Simulation summary

## L12 Pt₃Ni (space group Pm3̄m), +4.5% shear, axes [110] and [001]
HSE06 results
remark: doubtful: the cells may be in different spin or electronic states, so their differences needn't come from the stated change
E_strain: -116.2 meV/atom

## HgZnTe2 (space group P-4m2), +3% biaxial strain in the (001) plane
Stillinger-Weber (force field) results
E_strain: 10.64 meV/atom
avg. in-plane stress (+ = tension): 1.802 GPa

## CdSnZn2Te4 (space group C2/m), +2% biaxial strain in the (010) plane
PET-OMat-S (machine-learned potential) results
E_strain: 4.544 meV/atom
avg. in-plane stress (+ = tension): 1.320 GPa

## trigonal Pt1 S3 Te1 Zr1 (space group P3m1), biaxially strained by -1% in the (0001) plane
rVV10 results
E_strain: 2.104 meV/atom
avg. in-plane stress (+ = tension): -1.404 GPa

## γ-GaSe (space group R3m), +4.5% shear, axes [112̄0] and [11̄00]
PET-OMAD-S+D3(BJ) (machine-learned potential) results
E_strain: 5.098 meV/atom
shearing stress: 1.584 GPa

## rhombohedral cesium thallium fluoride Cs₃TlF₄ (space group R3m), biaxially strained by -2% in the (0001) plane
optB88-vdW results
E_strain: 2.263 meV/atom
avg. in-plane stress (+ = tension): -0.721 GPa

## rhombohedral As2 Ga5 P2 Sb1 (space group R3m), under biaxial strain of +1% in the (101̄0) plane, other dimensions fixed
GFN1-xTB (tight binding) results
E_strain: 2.044 meV/atom
avg. in-plane stress (+ = tension): 1.342 GPa

## rhombohedral S2 Sb2 Te1 (space group R3̄m), under biaxial strain of +1.5% in the (0001) plane, other dimensions fixed
optB86b-vdW results
E_strain: 3.948 meV/atom
avg. in-plane stress (+ = tension): 1.569 GPa